DFT results

[r2SCAN ΔSCF on r2SCAN+rVV10 geometries] Ir(111), with a quarter layer of O in fcc hollows (2×2), surface Ir atom (bonded to H and 9 Ir, and to Si of the adsorbate; 1.1 Å below the adsorbate-free surface's top heavy atom) beside reacted SiH4 (split into SiH2 (on Ir and O) and 2 × H (on Ir)), coverage 0.98 per nm² (remark: its lab check passed, but had no case like this; other products may be lower): E_B(Ir 4f7/2) (E_F = 0, calibrated to one experimental line) = 60.72 eV, XPS chemical shift of Ir 4f7/2 from the substrate component = -0.09 eV, initial-state Ir 4f7/2 chemical shift referenced to the substrate signal = -0.43 eV, relaxation contribution to the Ir 4f7/2 chemical shift with respect to the substrate peak = 0.34 eV